Computed values

Formula	Theory	Remark	Work of separation [J/m²]
film of Pt2Si(101) (I4/mmm) on Ta3N5(023) (Cmcm)	r²SCAN+rVV10	this method failed a lab check: work of separation	1.31